Computed values

Formula  Symmetry  Method  Remark  Result  expt.
La2Cu2AsO2S  P4mm  r²SCAN  -  principal EFG component Vzz at the Cu site -1.77 ×10²¹ V/m²; η of the EFG at Cu 0.67; Cu NQCC (absolute value) 9.40 MHz; highest-frequency Cu NQR line 5.04 MHz; principal EFG component Vzz at the As site -13.1 ×10²¹ V/m²; η of the EFG at As 0.00  -
AgAuPt  C2/m, no. 12  r²SCAN  -  number of electrons in occupied 5d states per Pt atom 9.2; occupied Pt 5d band centre relative to EF -2.42 eV; number of electrons in occupied 4d states per Ag atom 9.8; occupied Ag 4d band centre relative to EF -4.46 eV; number of electrons in occupied 5d states per Au atom 9.7; occupied Au 5d band centre relative to EF -4.23 eV  -
MnN3O6Rb  R3, no. 146  r²SCAN+U  -  number of electrons in occupied 2p states per O atom 4.5; mean energy of the filled oxygen 2p states measured from the valence band edge -4.35 eV  -
CaMg3Ge2  C2/m  r²SCAN  -  small-sphere absorption in water over the 400–700 nm range 10 μm²/μm³; small-sphere absorption in water over the 700–1350 nm range 3.1 μm²/μm³  -
MnS4Zn3  P3m1, no. 156  r²SCAN  -  average manganese spin moment with its induced spin polarisation included 4.84 μ_B  -
AcAlO6Os  P312, no. 149  r²SCAN  -  principal EFG component Vzz at the O site 6.40 ×10²¹ V/m²; η of the EFG at O 0.47; O NQCC (absolute value) 3.96 MHz; highest-frequency O NQR line 1.14 MHz  -
CoNa3O8Sc3  R-3m, no. 166  r²SCAN+U  -  distance to the convex hull 52 meV/atom; D_calc 3.65 g/cm^3  -
Ir5Mo3  Amm2, no. 38  r²SCAN  -  ε1 at 633 nm 8.7; imaginary part of the relative permittivity at 633 nm 41  -
KPtF6  R-3  r²SCAN  -  principal EFG component Vzz at the K site 0.96 ×10²¹ V/m²; η of the EFG at K 0.00; K NQCC (absolute value) 1.40 MHz; highest-frequency K NQR line 0.699 MHz; principal EFG component Vzz at the F site 21.3 ×10²¹ V/m²; η of the EFG at F 0.14  -
MgTe  R3m, no. 160  r²SCAN+rVV10  -  G 12.8 GPa; elastic modulus (E) 34.6 GPa; Poisson ratio (ν) 0.35; D_calc 3.78 g/cm^3; bulk modulus of elasticity 38.5 GPa; elastic anisotropy index Aᵁ 0.26  MgTe (wurtzite, P63mc): density 3.85 g/cm³
Ac2ClI2N  Ibam, no. 72  r²SCAN+rVV10  -  hole effective mass along c 0.90 m0; m*h,b 1.3 m0; effective hole mass parallel to a 4.5 m0  -
CH4O7P2Pu  P-1, no. 2  r²SCAN+rVV10  -  ΔEf -1.89 eV per atom  -
Cl4CoCs2  Pnma, no. 62  r²SCAN+U+rVV10  -  ratio of bulk to shear moduli (K/G) 2.11; longitudinal speed of sound 2.78 km s⁻¹; transverse speed of sound 1.50 km s⁻¹; average speed of sound 1.67 km s⁻¹; θD 156 K; theoretical minimum κL 0.32 W m⁻¹ K⁻¹  -
InMnS3Sc  Cmcm, no. 63  HSE  -  calculated smallest direct gap 2.02 eV  -
N5NaTa3  Cmcm, no. 63  r²SCAN  -  reflectance at 450 nm 30 %; reflectance at 550 nm 21 %; reflectance at 633 nm 21 %; reflectance at 650 nm 22 %  -
O3SbSm3  C2/m, no. 12  r²SCAN  4f levels left out  dE_g/dP 15.5 meV/GPa; calculated bandgap volume deformation potential αV -1.54 eV; calculated change in the smallest direct energy gap per unit volumetric strain -1.50 eV; bulk modulus of elasticity 99.4 GPa  -